Simulation summary

1. monoclinic InAlGa₃Sb₅ (Pm), +2% axial strain in the [001] direction: DFT-PBEsol lattice constant a 7.550 Å, cell parameter along the b axis 4.395 Å, c-axis length 18.46 Å, ρ$_{calc}$ 5.258 g/cm3, average nearest-neighbor distance 2.684 Å, shortest Sb–X distance (X in the first shell) 2.667 Å
2. SnGeO2 (Cmc21): HSE06@PBE calculated direct band gap 2.927 eV
3. KScHf2O6 (Amm2): HSE06+D3(BJ) calculated direct band gap 5.557 eV
4. CoMn$_{3}$O$_{7}$ (R$\bar{3}$): PBE+U largest atomic spin magnetic moment 3.160 Bohr magnetons
5. EuZn2PAs (P3m1), +1.2% shear strain between [11-20] and [1-100]: SevenNet-0 (machine-learned potential) E(ε) − E(0) 0.254 meV atom⁻¹, shearing stress (τ) 0.322 GPa
6. Sb$_{2}$OTe$_{2}$, 2D slab, ε$_{biax}$ = -0.75% in plane: PBE+D3(BJ) calculated direct band gap 0.953 eV
7. Ti$_{2}$CN (P4/mmm), -0.8% uniaxial deformation along [100]: DFT-PBE (remark: without LO-TO splitting) highest phonon wavenumber at q = 0 (without LO–TO splitting) 592 cm^-1
8. Mn$_{3}$Ni$_{9}$Ga$_{4}$ (P4/mmm), +1.6% (001) biaxial strain: PET-OMat-S (machine-learned potential) E(ε) − E(0) 1.620 meV atom⁻¹, mean in-plane normal stress in the tension-positive convention 1.252 GPa
9. MnBi$_{2}$Te$_{4}$ (R$\bar{3}$m), -3% uniaxial deformation along [11$\bar{2}$0]: PBE+D3(BJ) net magnetization 0.71 μB per atom
10. MnCoB$_{8}$ (P2/m), +3% (001) biaxial strain: DFT-PBE net magnetization 0.12 μB per atom
11. ZrSSe, 2D slab, ε$_{biax}$ = +0.5% in plane: DFT-PBEsol (remark: doubtful) VBM depth below vacuum 5.85 eV
12. SrAl$_{2}$SnO$_{6}$ (R32): DFT-PBE (remark: without LO-TO splitting) highest phonon wavenumber at q = 0 (without LO–TO splitting) 763 cm^-1